Task: estimate the PBE0-D3(BJ)/SMD//B3LYP-D4 with no outer waters result for the aqueous conversion of [Ti(H2PO2)(OH)3(H2O)2] (distorted octahedral, singlet, ligand bound by 1 O) to [TiO(H2PO2)(OH)(H2O)2] (trigonal bipyramidal, singlet, ligand bound by 1 O) (balanced by liquid water; ligand, in any protonation state: hypophosphite) (remark: not checked against measurements).
Answer: standard free energy change ΔG° at 25 °C 7.4 kJ mol⁻¹

Q: What does PBE0-D3(BJ)/SMD//B3LYP-D4 with no outer waters give for the aqueous conversion of [Sn(C2H3N3)(OH)(H2O)2]⁺ (distorted seesaw, singlet, ligand bound by 1 ring N, protonated at ring N) to [Sn(C2H3N3)(OH)(H2O)3]⁺ (square pyramidal, singlet, ligand bound by 1 ring N, protonated at ring N) (balanced by liquid water; ligand, in any protonation state: 1,2,4-triazole) (remark: not checked against measurements)?
A: The standard free energy change ΔG° at 25 °C is 12.5 kJ mol⁻¹.

Q: What does PBE0-D3(BJ)/SMD//B3LYP-D4 with no outer waters give for the aqueous conversion of [Y(C4H4O6)(H2O)5]⁺ (dodecahedral, singlet, ligand bound by 1 alcohol OH and 2 carboxyl O, protonated at alcohol O and coordinated alcohol O) to [Y(C4H4O6)(H2O)6]⁺ (dodecahedral, singlet, ligand bound by 1 alcohol OH and 1 carboxyl O, protonated at alcohol O and coordinated alcohol O) (balanced by liquid water; ligand, in any protonation state: L-tartrate) (remark: not checked against measurements)?
A: The standard free energy change ΔG° at 25 °C is 24.7 kJ mol⁻¹.

Q: What does ωB97M-V/SMD//B3LYP-D4 with no outer waters give for the aqueous conversion of [Sn(HPO4)(OH)4(H2O)]²⁻ (octahedral, singlet, ligand bound by 1 phosphoryl O, protonated at phosphoryl O) to [Sn(H2PO4)(OH)5]²⁻ (octahedral, singlet, ligand bound by 1 phosphoryl O, protonated at phosphoryl O ×2) (balanced by liquid water; ligand, in any protonation state: phosphate) (remark: not checked against measurements)?
A: The standard free energy change ΔG° at 25 °C is 0.6 kJ mol⁻¹.

Task: estimate the r2SCAN-D4/SMD//B3LYP-D4 with no outer waters result for the aqueous conversion of [Fe(C2H4NO2)(H2O)4]⁺ (octahedral, quintet, ligand bound by 1 amine N and 1 carboxyl O) to [Fe(C2H4NO2)(H2O)3]⁺ (trigonal bipyramidal, quintet, ligand bound by 1 amine N and 1 carboxyl O) (balanced by liquid water; ligand, in any protonation state: glycinate) (remark: not checked against measurements).
Answer: standard free energy change ΔG° at 25 °C 13.9 kJ mol⁻¹

Task: estimate the ωB97M-V/SMD//B3LYP-D4 with no outer waters result for the aqueous conversion of [Cu(HO2)3(H2O)]⁻ (square planar, doublet, ligand bound by 3 O, protonated at O ×3) to [Cu(HO2)2(H2O2)(OH)(H2O)]⁻ (square pyramidal, doublet, ligand bound by 2 O and 1 OH, protonated at O ×3 and coordinated O) (balanced by liquid water; ligand, in any protonation state: peroxide) (remark: not checked against measurements).
Answer: standard free energy change ΔG° at 25 °C 23.4 kJ mol⁻¹

Task: estimate the PBE0-D3(BJ)/SMD//B3LYP-D4 with no outer waters result for the aqueous conversion of [WO2(C2H4O2)2(OH)2] (distorted octahedral, singlet, ligand bound by 2 carboxyl O, protonated at carboxyl O ×2) to [WO(C2H3O2)(C2H4O2)(OH)3] (octahedral, singlet, ligand bound by 2 carboxyl O, protonated at carboxyl O) (balanced by liquid water; ligand, in any protonation state: acetate) (remark: not checked against measurements).
Answer: standard free energy change ΔG° at 25 °C 8.2 kJ mol⁻¹

Task: estimate the LC-ωPBE-D3(BJ)/SMD//B3LYP-D4 with no outer waters result for the aqueous conversion of [Ta(C4H4O6)(OH)3(H2O)] (distorted octahedral, singlet, ligand bound by 1 alcohol O and 1 carboxyl O, protonated at alcohol O and carboxyl O) to [Ta(C4H3O6)(OH)2(H2O)] (octahedral, singlet, ligand bound by 1 alcohol O and 2 carboxyl O, protonated at alcohol O) (balanced by liquid water; ligand, in any protonation state: L-tartrate) (remark: not checked against measurements).
Answer: standard free energy change ΔG° at 25 °C 32.2 kJ mol⁻¹